DFT results

1. bare (010) β-Ga$_{2}$O$_{3}$, surface Ga atom (bonded to 3 O, and to Cl of the adsorbate; 0.1 Å above the adsorbate-free surface's top heavy atom; Ga-O 1.77 to 1.91 Å, Ga-adsorbate Cl 2.30 Å; one of 2 alike) beside reacted ZrCl4 (split into Cl3Zr (on Ga and O) and Cl (on Ga)), coverage 0.73 × 10¹⁴ cm⁻²: PBEsol ΔSCF on r²SCAN+rVV10 geometries (remark: its lab check passed, but had no case like this; the surface is metastable, as it has a lower form; its calibration, in a metal, may not carry over; other products may be lower) Ga 2p3/2 core-level binding energy (CLBE, from the surface's pre-adsorption vacuum level, aligned to one measured peak) 1123.02 eV